wurtzite ZnO with Na on 25% of the cation sites and In on 25% of the cation sites, stress-free, one quasi-random Zn24Na12In12O48 cell / r2SCAN+rVV10 / mean BEC of Zn perpendicular to c: 2.07 e / mean Z*_∥(Zn), parallel to c: 2.08 e / mean BEC of Na perpendicular to c: 1.00 e / mean Z*_∥(Na), parallel to c: 1.03 e / mean BEC of In perpendicular to c: 2.87 e / mean Z*_∥(In), parallel to c: 3.25 e
single interstitial Mo atom in a-TaC, largest-void insertion with ionic relaxation, mean of the per-site values / RPBE on r2SCAN geometries (remark: the same calculation in r2SCAN missed its lab check; a learned potential made the glass; a lower path may be missing; an estimate, as the glass settled further at some sites; the glass settled further at some sites; single hops understate the barrier to diffusion) / solution energy at the saddle point of the lowest-barrier hop, relative to bulk Mo: 1.54 eV
COOH adsorbate on molybdenum (321) with ethylbenzene preadsorbed at an areal density of 1.2 nm⁻², 1.67 nm² cell, PhEt: ethylbenzene / r2SCAN+rVV10//rev-vdW-DF2 (remark: the same calculation in rev-vdW-DF2 missed its lab check on clean surfaces; the clean surface's cell may differ in width) / adsorption energy difference from the bare surface (positive if weaker): -0.05 eV
H adatom on Ru(10-15) precovered with 5.9 Si atoms per nm², slab area 1.35 × 10⁻¹⁴ cm² per cell / r2SCAN+rVV10//rev-vdW-DF2 (remark: the same calculation in rev-vdW-DF2 missed its lab check on clean surfaces) / energy of formation from H2(g): -0.72 eV / adsorption energy difference from the bare surface (positive if weaker): 0.04 eV
beta-gallium oxide (C2/m), Fe_Ga–Si_Ga, charge +1, spin 5/2, on the Ga site with 4 O at a mean 1.84 Å and the Ga site with 6 O at a mean 2.00 Å, about Cs symmetry, nucleus: Ga with 4 O at 1.83 to 1.86 Å, 3.28 Å from the atom with the most spin, mean of 2 alike / PBEsol on HSE06 geometries / e²qQ/h for ⁶⁹Ga: 13.1 MHz / net spin within the atom's Voronoi cell: 0.009 electrons
hexagonal lanthanum oxide, Ge_La–Zr_La, charge -2, atom: O with 1 Zr at 2.03 Å and 2 La at 2.32 to 2.33 Å, 2.0 Å from the defect / r2SCAN / net Bader charge on O in the ground state: -1.32 e / Bader charge difference Δq of O (defective minus pristine crystal): 0.05 e
Ge vacancy with added 2 H near the interface of pseudomorphic Si0.5Ge0.5 on Si(001), 3.5 Å deep in Si0.5Ge0.5, measured from interface 1 / r2SCAN (remark: one site in one model; a nearby site is lower; a lower state of another sort isn't counted; not checked against measurements) / binding energy (positive if bound) relative to 2 separate atoms of interstitial H 8.1 Å into the Si0.5Ge0.5 (Fermi level at the VBM of Si0.5Ge0.5): 4.25 eV
cobalt disilicide (Fm-3m), vacancy-mediated migration of cadmium, Si sublattice, paired with V_Si, rich limits at the elemental references or the onset of spontaneous vacancy formation, other compounds not considered / RPBE on r2SCAN geometries (remark: the same calculation in r2SCAN missed its lab check; a structure wasn't relaxed in its final electronic state; diffusion in real samples may be far faster) / activation energy for diffusion including vacancy formation in the cobalt-rich limit: 2.15 eV / activation energy for diffusion including vacancy formation in the silicon-rich limit: 2.77 eV
α-cristobalite SiO2(101) with a single-silanol density of 4.9 nm⁻², band of the O-H stretch of OH bonded to Hf (the 2nd highest in wavenumber of 3 such; one mode per cell) at the reacting site before the step Hf-O-H* + TiCl4 → Hf-O-TiCl3* + HCl (earlier: HfCl4 binds at O-H and loses Cl as HCl, then H2O replaces the grafted group's Cl with OH, releasing HCl (three times)), computational cell 1.6 nm² in area / rev-vdW-DF2 (remark: such values missed their lab check in r2SCAN+rVV10) / harmonic wavenumber: 3728 cm-1
In2O3 (Ia-3) with Bi on 1.56% of the In sites (4.8×10²⁰ cm⁻³), periodic array of neutral dopants, site beside 6 O, at the undoped r2SCAN lattice, site symmetry -3, no spin-orbit coupling / LAK on r2SCAN geometries (remark: not checked against measurements; another form is close in energy, and other methods may prefer it) / calculated average position of the impurity-derived gap band with respect to the valence band top: 1.01 eV / calculated low-energy edge of the impurity band in the forbidden gap, measured from the VB top: 0.91 eV / calculated in-gap impurity band maximum above the valence band edge: 1.03 eV / in-gap impurity band filling: 100 % / fraction of the in-gap impurity band localized on Bi: 24 % / weight of the in-gap impurity band on the neighbors of Bi: 59 %
silicon carbodiimide nitride (Aea2), Rh_C center / r2SCAN with HSE06 band edges / 0–0 transition energy for electron capture starting from charge state 0: 2.96 eV / Franck–Condon shift for electron capture at charge 0: 1.17 eV / mean phonon energy ħω for electron capture at q = 0: 69 meV / lower limit on the Huang–Rhys factor for electron capture by a center of charge 0: 16.9 / classical barrier for nonradiative electron capture in the 0 charge state: 0.68 eV / PL band width W(300 K) for electron capture by the 0 state: 0.72 eV
gaseous VOBr2, name: dibromooxovanadium / G0W0@ωB97X-D3(BJ)//ωB97X-D3(BJ) (remark: not checked against measurements) / electron binding energy of occupied level 7, numbered downward from the highest with degenerate levels taken together: 13.0 eV / electron binding energy of occupied level 8, numbered downward from the highest with degenerate levels taken together: 13.2 eV / electron binding energy of occupied level 9, numbered downward from the highest with degenerate levels taken together: 14.2 eV / electron binding energy of occupied level 10, numbered downward from the highest with degenerate levels taken together: 14.3 eV / electron binding energy of occupied level 11, numbered downward from the highest with degenerate levels taken together: 24.3 eV / electron binding energy of occupied level 12, numbered downward from the highest with degenerate levels taken together: 29.1 eV
first intermediate in the aqueous cleavage of the Si-As bond of SiF3-AsH2 (a cluster model of arsenic-doped silicon) by HF, 3 further explicit waters, etchant at 1 mol/L, associative path; at this point: adduct / B3LYP-D4/C-PCM / internuclear distance of the scissile Si–As bond to the leaving group: 2.374 Å
subsurface P interstitial in Si-terminated h-MoSi2(10-11), 1.4 P atoms/nm², lowest-energy site within 2.15 Å below the surface / BEEF-vdW on rescaled rev-vdW-DF2 geometries (remark: the same calculation in rev-vdW-DF2 missed its lab check on pure metals; a host atom moved far off its site; metastable, as a structure with a displaced host atom lies over 1 eV lower) / phosphorus absorption energy (gas reference: PH3 minus 3/2 H2, negative for exothermic uptake): 2.62 eV / ΔE relative to on-surface P: 3.90 eV
H_i near the Al2O3/GaAs(001) interface with As termination, 7.3 Å into the GaAs from interface 2, the lower As-terminated (001) face of GaAs against Al2O3, bonded to 1 As + 1 Ga at charge +1, bonded to 1 Ga at charge -1 / HSE06 (remark: one site in one model; a metastable level; this method missed its lab check) / vertical charge transition level above the GaAs VBM (charge 0 → +1): 0.77 eV / relaxation energy after the vertical transition from charge 0 to +1: 0.33 eV / ΔQ (+1/0): 2.8 amu^½ Å
hydroxylated monoclinic HfO2(-111), with 2.3 terminal OH and 2.3 bridging OH per nm², C atom (bonded to O and Co; C-O 1.16 Å, C-Co 1.73 Å) of intact adsorbed Co(CO)3(NO), coverage 0.76 per nm² / r2SCAN on r2SCAN+rVV10 geometries (remark: a bond of the surface opens; less sure, as electrons probably drifted into a level that the hole pulls down) / final-state partial charge on C from Bader analysis, including the charge of the core hole: 0.37 e / change in adsorbate Bader electron population from the ground state to the core-hole state (overestimates electron transfer): 0.21
(0001) face of beta-Si3N4 carrying 6.0 NH2 and 6.0 NH groups per square nanometer, etch step (*N)2(*NH)Si(SH) + HF(g) + H2O(g) → (*N)2SiF(SH) + *NH2 + H2O(g) (HF breaking the Si-N back bond (to *NH), with H2O as the proton's relay), simulation box with 1.50 nm² in-plane area / HSE06-D3(BJ)//r2SCAN+rVV10 with a ωB97M-V cluster correction (remark: not checked against measurements; a proton is already shared or passed in the adsorbed state) / coadsorption energy E_coads of both reactant molecules (negative = bound): -1.14 eV
stibnite Sb2S3 (Pnma), Sr on Sb's site, on the 4c site with 6 S neighbours at a mean 2.84 Å / DD-RSH-CAM (remark: this method missed its lab check) / highest thermodynamically stable charge state: 1 e / lowest stable charge state: -1 e
reactant complex of the gas-phase ligand exchange PtH(CH3)(cod) + AlH3 → PtH2(cod) + AlH2(CH3), singlet; cod: 1,5-cyclooctadiene / PBE0-D3(BJ)//ωB97X-D3(BJ) (remark: not checked against measurements) / enthalpy relative to the separated reactants at 298 K: -117.3 kJ mol⁻¹
single Pt-for-Si substitution 0.7 Å under the mixed Si–Ti termination of TiSi(210), b shortest, a longest axis (b < c < a) / rev-vdW-DF2 (remark: this method missed its lab check on pure metals) / E_sub (Pt replacing Si, solid Pt and Si as references): 0.14 eV / impurity segregation energy, E(this site) − E(same site type 5.0 Å deep): -0.33 eV
zinc-blende indium phosphide (F-43m), S_P–Va_In, charge 0, spin 1, about Cs symmetry, nucleus: P with 3 In at 2.52 to 2.53 Å, 3.99 Å from the atom with the most spin / DD-PBE0 on HSE06 geometries (remark: the ground state is unsure) / net spin within the atom's Voronoi cell: 0.085 electrons
Si2N2O/Si(001), Si atom (bonded to 1 F at 1.57 Å, 1 O at 1.66 Å and 2 N at 1.69 to 1.74 Å; bonded to the added F; 3.4 Å into the amorphous Si2N2O from the interface) at a Si dangling bond (backed by two N and one O) with added F (charge 0; 3.2 Å into the amorphous Si2N2O from the interface) in a stack / HSE06 ΔSCF (remark: atoms' shifts narrowly missed their lab check; one small model of the interface; the frozen core made Si's shifts 12% too large in test molecules; includes this model's interface dipole) / Si 2p binding energy minus its mean over interior atoms of the silicon without the defect: 3.54 eV
4H-SiC (P63mc), P on Si's site next to Ti on Si's site, 4H polytype, charge 0, spin 1/2, on the quasi-cubic site of Si and the quasi-cubic site of Si, about C1 symmetry, nucleus: Ti with 4 C at 2.02 to 2.11 Å, part of the defect and with the most spin / r2SCAN on HSE06 geometries (remark: not checked against measurements) / ⁴⁷Ti QCC: 25.0 MHz
clean Al(111) + 14.5 H/nm², recoil ejection of AlH from the surface, recoil: 4.146 eV to whole AlH, direction: outward normal, Al-H bonds to surface: 3, depth of group's Al below highest atom: 1.58 Å, cell: 0.83 nm², temperature: 0 K, one trajectory / r2SCAN molecular dynamics / outgoing polar angle θ_out of AlH4 at the point of escape: 8 deg / E_∥ of AlH4 as it clears the surface: 0.01 eV / internal kinetic energy of AlH4 at the moment of escape: 0.17 eV / slab KE as the AlH4 fragment clears the surface: 0.19 eV / max atomic displacement (slab atoms, at the time of AlH4 escape): 0.47 Å
AlN (0001) face with adsorbed fluorine (F/top-layer Al atomic ratio = 0.75), C atom (bonded to N and Al of the surface) of reacted CF2 (split into C (on Al and N) and 2 × F (on Al)), areal coverage of 1.00 per square nanometer / r2SCAN ΔSCF on r2SCAN+rVV10 geometries (remark: not checked against measurements; the slab has an unscreened polarization field; other products may be lower; less sure, as electrons probably drifted into a level that the hole pulls down) / C 1s core-level shift with respect to C bound to 2 F atoms in gaseous CF2: -5.34 eV / final-state component ΔE_final of the C 1s shift from C bonded to 2 F in CF2 gas: -3.18 eV
regular Si-Si bond near the Si4O5N2/Si(001) interface with an F atom added, 0.1 Å into the a-Si4O5N2 from interface 2 / HSE06 (remark: one site in one model; a lower state of another sort isn't counted; its depth differs with its charge; not checked against measurements) / binding energy relative to interstitial F at a depth of 5.3 Å in the Si (positive if bound) with the Fermi level at Si midgap: 0.81 eV
the gas-phase dissociative electron attachment e⁻ + MnCp(CO)2(CNMe) → MnCp(CO)2⁻ + CNMe, CNMe: methyl isocyanide / ωB97M-V//ωB97X-D3(BJ) (remark: not checked against measurements; the double hybrid and the other functionals disagree) / thermodynamic energy threshold E_thr at 0 K: 0.61 eV
single copper atom on the (100) face of niobium / transition-state theory on r2SCAN+rVV10 (remark: this method missed its lab check on barriers; the prefactor is assumed, and may be tenfold off) / per-path rate constant for adatom exchange with a surface atom at 25 °C: 2.3e-05 s⁻¹ / per-path rate constant for adatom exchange with a surface atom at 100 °C: 0.063 s⁻¹ / per-path rate constant for adatom exchange with a surface atom at 250 °C: 520 s⁻¹ / per-path rate constant for adatom exchange with a surface atom at 400 °C: 77000 s⁻¹
amorphous oxide of In and Ga in the atomic ratio 1:5, Ga atom (bonded to 4 O; 3.59 Å from the defect) (the lower in coupling of 2 such) at an O vacancy holding one H (charge +1; as H on metal; the missing O was bonded to 3 Ga; nearest metals Ga at 1.9 Å, Ga at 2.1 Å, Ga at 2.4 Å, Ga at 3.4 Å and Ga at 3.6 Å) / HSE06 on r2SCAN geometries (remark: such values missed their lab check; a learned potential made the glass; includes a lasting rearrangement of the glass; the sign means little, as η is near 1) / ⁷¹Ga C_Q: 19.8 MHz
an O vacancy near the interface of Al2O3 on Al0.25Ga0.75N(0001), 0.8 Å into the amorphous Al2O3 from interface 1, the Ga face, (0001), of Al0.25Ga0.75N against Al2O3, at a site bonded to 2 Al + 1 Ga / HSE06 (remark: one site in one model; a metastable level; a lower structure may be missing; this method missed its lab check) / vertical charge transition level above the Al0.25Ga0.75N VBM (charge +2 → +1): 3.70 eV / relaxation energy after the vertical transition from charge +2 to +1: 1.42 eV / vertical charge transition level above the Al0.25Ga0.75N VBM (charge +1 → +2): 0.86 eV / relaxation energy after the vertical transition from charge +1 to +2: 1.43 eV / ΔQ (+2/+1): 4.7 amu^½ Å
anatase TiO2 (101) (bulk I41/amd, free-standing slab, 6 cation layers), 2×1 cell with bare faces: 1 Y substituted for Ti, 1 H_i, 39 Å² cell, dopants in the central layers / one-shot HSE06 on r2SCAN+rVV10 orbitals and geometries (remark: not checked against measurements) / solution energy (taking up bixbyite Y2O3 and H2O and giving off rutile TiO2): 0.710 eV per Y
CH3 adsorbed on Al/Sc-terminated Al3Sc(111) precovered with 2.5 acac per nm², 2.03 nm² cell, acac: acetylacetonate / rev-vdW-DF2 / net QTAIM charge on the adsorbate: -0.74 e / work-function difference between the surface with and without the adsorbate: -0.01 eV / largest harmonic frequency of the adsorbed species: 2985 cm-1